Calculated properties

crystal, space group, case, theory, result, lab value
Ni, Fm-3m, -, SevenNet-l3i5 (machine-learned potential), bulk modulus 216 GPa, bulk modulus = 180 GPa (fcc)
Sr2ZrRuO6, No. 87, -, PBEsol, volume per atom 12.8 Å3/atom, -
Sb4S3Se3, No. 26, +1.2% uniaxial strain parallel to [001], MACE-MPA-0+D3(BJ) (machine-learned potential), energy difference ΔE with respect to the unstrained lattice 0.352 meV per atom; axial stress under uniaxial loading (tensile positive) 0.355 GPa, -
Sc4Co7Ge6, No. 229, -0.8% uniaxial strain parallel to [111], PBEsol, DOS within ~0.4 eV of E_F 0.585 states/eV per atom, -